Crystal & Space group & Case & Theory & Average Mössbauer isomer shift (IS) referenced to InSb [mm/s] \\
\hline
Cd2Sn2Sb3P & C2 & 121Sb Mössbauer spectrum & r2SCAN+rVV10 & -0.13 \\
monoclinic Ba2 Sb3 Sr2 & C2/m & Mössbauer hyperfine parameters of 121Sb & r2SCAN+rVV10 & 1.01 \\
tetragonal Ag1 Ba1 Rh1 Sb2 & P4/nmm & Mössbauer hyperfine parameters of 121Sb & r2SCAN+rVV10 & 0.87 \\
tetragonal Ba2 Pd4 Sb3 Sn1 & P-4m2 & Mössbauer hyperfine parameters of 121Sb & r2SCAN & 0.65 \\